1,3-dimethylimidazol-2-ylidene adsorbed on amorphous Si2N2O with 1.7 NH2, 3.4 OH and 3.4 NH per nm², molecular adsorption, coverage 0.85 nm⁻² / RPBE-D3//r2SCAN+rVV10 (remark: not checked against measurements; one small patch, and a learned potential made the glass; the surface is metastable, as it has a lower form) / adsorption energy (negative if bound) -1.04 eV
H-capped diamond(111) (one H on every first-layer C) with adsorbed HF, molecular adsorption, coverage 1.14 nm⁻² / RPBE-D3//r2SCAN+rVV10 (remark: not checked against measurements) / adsorption energy (negative if bound) -0.13 eV
OH/NiSi(010) adsorption system, bare substrate, Pnma axes with b < a and b < c, molecular adsorption, coverage 0.89 nm⁻² / vdW-DF2 (remark: not checked against measurements; the thin slab distorts; the surface is metastable, as it has a lower form) / adsorption energy (negative if bound) -3.95 eV
Ni(CO)4(ads) on Ni(111) / rev-vdW-DF2 (remark: this method missed its lab check; some starts fell apart, so it may be short-lived) / adsorption energy (negative if bound) -2.75 eV / formation energy (against Ni(s), CH4(g), H2O(g) and H2(g)) 5.41 eV
HBr(ads) on a-SiO2, OH site density 4.1 /nm², molecular adsorption, coverage 0.69 nm⁻² / r2SCAN+rVV10 (remark: this method missed its lab check; one small patch, and a learned potential made the glass; the surface is metastable, as it has a lower form) / adsorption energy (negative if bound) -0.49 eV
AlHCl2(ads) on Rh(111) / r2SCAN+rVV10//rev-vdW-DF2 (remark: the same calculation in rev-vdW-DF2 missed its lab check; the slab's lower magnetic state isn't used) / adsorption energy (negative if bound) -3.32 eV / formation energy (against Al(s), HCl(g) and H2(g)) -5.00 eV
CH2F2 over a complete fcc-hollow H adlayer on Ru(0001), molecular adsorption, coverage 0.99 nm⁻² / vdW-DF2 (remark: not checked against measurements) / adsorption energy (negative if bound) -0.20 eV
cod adsorbed on Si-terminated PtSi(011) (axes b < a < c), cod: 1,5-cyclooctadiene / r2SCAN+rVV10//rev-vdW-DF2 (remark: the same calculation in rev-vdW-DF2 missed its lab check) / adsorption energy (negative if bound) -2.31 eV / formation energy (against CH4(g) and H2(g)) 6.90 eV
N(CH3)3 adsorbed on Ni-terminated δ-Ni2Si(100) (axes b < a < c) / rev-vdW-DF2 (remark: this method missed its lab check) / adsorption energy (negative if bound) -1.51 eV / formation energy (against CH4(g), NH3(g) and H2(g)) 1.12 eV
Hf(NEt2)4 adsorbed on hydroxylated monoclinic HfO2(-111), with 2.3 terminal OH and 2.3 bridging OH per nm², molecular adsorption, coverage 0.57 nm⁻² / ωB97M-V//r2SCAN+rVV10 (remark: not checked against measurements; at best metastable, as a reacted form is lower in r2SCAN+rVV10) / adsorption energy (negative if bound) -1.80 eV
SiMe3(OMe) adsorbed on bare Si(100), with buckled dimers (p(2×2)), molecular adsorption, coverage 0.85 nm⁻² / RPBE-D3//r2SCAN+rVV10 (remark: the same calculation in r2SCAN+rVV10 missed its lab check; at best metastable, as a reacted form is lower in r2SCAN+rVV10) / adsorption energy (negative if bound) -1.03 eV
SiH2Cl2 on the bare AlN(10-10) surface, molecular adsorption, coverage 1.08 nm⁻² / HSE06-D3//r2SCAN+rVV10 (remark: not checked against measurements; at best metastable, as a reacted form is lower in r2SCAN+rVV10) / adsorption energy (negative if bound) -1.10 eV
acetic acid adsorbed on bare α-MoO3(010), molecular adsorption, coverage 0.77 nm⁻² / rev-vdW-DF2//r2SCAN+rVV10 / adsorption energy (negative if bound) -0.41 eV
CH3NCH2(ads) on W(110) / rev-vdW-DF2 (remark: this method missed its lab check) / adsorption energy (negative if bound) -2.82 eV / formation energy (against CH4(g), NH3(g) and H2(g)) 0.28 eV
C2H6 on Si-terminated Mo5Si3(110) / optB88-vdW//rev-vdW-DF2 (remark: the same calculation in rev-vdW-DF2 missed its lab check) / adsorption energy (negative if bound) -0.31 eV / formation energy (against CH4(g) and H2(g)) 0.41 eV
CoH(PF3)4 adsorbed on the Co/Si termination of CoSi(100) / r2SCAN+rVV10//rev-vdW-DF2 (remark: the same calculation in rev-vdW-DF2 missed its lab check; the slab's lower magnetic state isn't used) / adsorption energy (negative if bound) -0.84 eV / formation energy (against Co(s), HF(g), PH3(g) and H2(g)) -9.27 eV
H2O on Ir(111) precovered with 0.25 ML O in fcc sites, (2×2) cell, molecular adsorption, coverage 0.98 nm⁻² / RPBE (remark: not checked against measurements) / adsorption energy (negative if bound) -0.25 eV
adsorbed MoOF on Mo(110) with preadsorbed C at 8.9 atoms/nm², supercell area of 1.12 nm² / RPBE//rev-vdW-DF2 (remark: the same calculation in rev-vdW-DF2 missed its lab check on clean surfaces; the surface itself rearranges; the layer rearranges into a higher form than its reference, and a lower one may exist; an adsorbed state may be short-lived; the layer has a lower arrangement that the search missed; may include a further rebuilding of the surface) / adsorption energy (negative if bound) -4.91 eV / change in adsorption energy from the clean surface (positive if weaker) -0.53 eV
HCOOH/Co(0001), clean surface, molecular adsorption, coverage 1.19 nm⁻² / r2SCAN+rVV10 (remark: this method missed its lab check) / adsorption energy (negative if bound) -0.79 eV
SiMe3Cl adsorbed on hydroxylated bixbyite Y2O3(111), with 3.1 bridging OH per nm², molecular adsorption, coverage 0.52 nm⁻² / rev-vdW-DF2//r2SCAN+rVV10 (remark: not checked against measurements; at best metastable, as a reacted form is lower in r2SCAN+rVV10) / adsorption energy (negative if bound) -0.62 eV
CO adsorbate on a Sc/Si-terminated ScSi(010) slab (bulk axes c < a < b) / rev-vdW-DF2 (remark: this method missed its lab check; the program warned about an electronic state) / adsorption energy (negative if bound) -1.67 eV / formation energy (against CH4(g), H2O(g) and H2(g)) 1.08 eV
HCl/Al(111), clean surface, molecular adsorption, coverage 0.91 nm⁻² / vdW-DF2 (remark: the same calculation in r2SCAN+rVV10 missed its lab check; at best metastable, as a reacted form is lower in r2SCAN+rVV10) / adsorption energy (negative if bound) -0.18 eV
hexafluoroacetylacetone (enol) adsorbed on bare β-Ga2O3(010), molecular adsorption, coverage 0.73 nm⁻² / ωB97M-V//r2SCAN+rVV10 (remark: not checked against measurements; the surface is metastable, as it has a lower form; at best metastable, as a reacted form is lower in r2SCAN+rVV10; a bond of the surface opens) / adsorption energy (negative if bound) -2.66 eV
SiH2Cl2 adsorbed on the Si/Ti termination of Ti5Si3(0001) / optB88-vdW//rev-vdW-DF2 (remark: the same calculation in rev-vdW-DF2 missed its lab check; the program warned about an electronic state; some starts fell apart, so it may be short-lived) / adsorption energy (negative if bound) -2.60 eV / formation energy (against HCl(g), SiH4(g) and H2(g)) -4.25 eV